* W3SeS (Cmcm): TPSS (remark: doubtful: it includes the strain energy of another functional's geometry) ΔH_f 0.1 eV/atom
* MnSn4Te5 (I4), neutral Cu interstitial, 30-atom cell, from the pure elements: DFT-LDA (remark: not the ground state; doubtful: it includes the strain energy of another functional's geometry) E_form 1.1 eV
* tetragonal TiRhCoIn (I-4m2, tetragonal): DFT (PBEsol) N(E) within ~0.4 eV of E_F 0.630 states/eV per atom, max. atomic spin moment m_s 1.046 μB
* tetragonal Ag7Al (I4/mmm, tetragonal), (100) facet, 10.1 Å film: r2SCAN meta-GGA surface energy σ 1.1 J m-2